Compound  Case  Functional  Remark  Result
dehydrated amorphous SiO2 with strained, exposed Si sites and 1.4 free OH/nm²  surface O atom (bonded to 2 Si, and to Si of the adsorbate; 0.7 Å below the adsorbate-free surface's top heavy atom) beside intact adsorbed Si(nPr)(OMe)3, coverage 0.69 per nm²  r2SCAN ΔSCF on r2SCAN+rVV10 geometries  its lab check passed, but had no case like this; one small patch, and a learned potential made the glass; the surface is metastable, as it has a lower form  O 1s binding energy (referenced to the vacuum level of the adsorbate-free surface, calibrated to one measured line) 538.36 eV; O 1s CLS relative to the substrate component 0.19 eV; initial-state O 1s chemical shift referenced to the substrate signal 0.55 eV; final-state (screening) contribution to the O 1s binding energy shift from the substrate line -0.36 eV
bare monoclinic HfO2(-111)  surface O atom (bonded to H and 2 Hf; 0.1 Å above the adsorbate-free surface's top heavy atom) beside reacted H2S (split into SH (on Hf) and H (on O)), coverage 0.76 per nm²  PBEsol ΔSCF on r2SCAN+rVV10 geometries  its lab check passed, but had no case like this; other products may be lower  O 1s binding energy (referenced to the vacuum level of the adsorbate-free surface, calibrated to one measured line) 537.05 eV; O 1s CLS relative to the substrate component 1.40 eV